DFT results

## CsRb2KI4 in Cmmm
DFT-PBEsol results
average electron effective mass: 0.33 m0

## ordered Al0.5Ga1.5Se3 in Cm
DFT-HSE06 results
average electron effective mass: 0.23 m0

## HgSeTe3Zn3 in Pmm2
r2SCAN+D3(BJ)-ATM results
average electron effective mass: 0.09 m0

## AlGaNa2S4 in I-4
DFT-PBEsol results
average electron effective mass: 0.29 m0

## AgCuZnGeS4 in I-4
DFT-r2SCAN results
average electron effective mass: 0.16 m0

## PtS5SeSn2 in P3m1
r2SCAN+D3(BJ) results
average electron effective mass: 0.51 m0

## GaMgSe2Te2Tl in C2
DFT-PBEsol results
average electron effective mass: 0.18 m0

## MgCd2STe2 in C2
DFT (LDA) results
remark: doubtful: the gap is so narrow that the bands may be inverted
average electron effective mass: 0.07 m0